Computed values

| Formula | Symmetry | System | Method | Remark | Highest zone-center phonon frequency [cm⁻¹] |
|---|---|---|---|---|---|
| Fe5Al2C3 | R-3m | - | SevenNet-l3i5 (machine-learned potential) | without LO-TO splitting | 559 |
| Ru6AgCu | C2/m | - | SevenNet-0 (machine-learned potential) | doubtful: it relaxed to a cell whose proportions differ from the given one's by over 8%; without LO-TO splitting | 239 |
| PdNiGe2 | No. 99 | - | SevenNet-l3i5 (machine-learned potential) | without LO-TO splitting | 245 |
| CaPbSn2O6 | Fm-3m | - | SevenNet-l3i5 (machine-learned potential) | without LO-TO splitting | 775 |
| Sc2GaAlN4 | No. 82 | [110] axis strained uniaxially by +1.5% | r2SCAN | without LO-TO splitting | 652 |
| PuSi2 | No. 191 | - | MACE-MPA-0 (machine-learned potential) | not the ground state; without LO-TO splitting | 439 |
| La2YBiO4Te2 | No. 38 | - | SevenNet-l3i5 (machine-learned potential) | without LO-TO splitting | 490 |
| FePdSb | No. 129 | - | PBEsol | without LO-TO splitting | 242 |
| MnFe3Pt12 | No. 229 | - | PBEsol | not the ground state; without LO-TO splitting | 209 |
| CuCd2GaS4 | No. 31 | - | PET-OMat-S (machine-learned potential) | without LO-TO splitting | 330 |
| GdCoGe3 | No. 107 | - | PBEsol | without LO-TO splitting | 316 |
| Lu4CuIn3 | No. 123 | - | PET-OMat-S (machine-learned potential) | without LO-TO splitting | 125 |
| Zn3Cu2O5 | No. 71 | - | SevenNet-l3i5 (machine-learned potential) | without LO-TO splitting | 753 |
| SrY2F8 | No. 123 | - | SevenNet-l3i5 (machine-learned potential) | without LO-TO splitting | 448 |
| Ti5Mo4Ni | P4/mmm | - | MACE-MPA-0 (machine-learned potential) | without LO-TO splitting | 248 |
| ZrTaGaC | No. 156 | - | MACE-MPA-0 (machine-learned potential) | without LO-TO splitting | 478 |
| Au8Ag | No. 139 | - | SevenNet-l3i5 (machine-learned potential) | without LO-TO splitting | 127 |
| W4TeS7 | R3m | - | GFN1-xTB (tight binding) | doubtful: it relaxed to a cell whose proportions differ from the given one's by over 8%; without LO-TO splitting | 433 |
| Sr3Sc2O6 | No. 139 | - | SG4 | without LO-TO splitting | 671 |
| Nb2V2Si4As3P | No. 107 | - | PET-OMat-S (machine-learned potential) | without LO-TO splitting | 485 |
| Cu4P2O9 | Pnma | - | r2SCAN | without LO-TO splitting | 1215 |
| Mn2Fe3Pt2Ni | No. 25 | - | PBEsol | not the ground state; doubtful: it relaxed to a cell whose proportions differ from the given one's by over 8%; without LO-TO splitting | 304 |
| LiAg2SbCl6 | R3 | - | PET-MAD-S 1.6 (machine-learned potential) | without LO-TO splitting | 255 |
| Au2FeGeSe4 | No. 31 | - | PET-OMat-S (machine-learned potential) | not the ground state; doubtful: it relaxed to a cell whose proportions differ from the given one's by over 8%; without LO-TO splitting | 240 |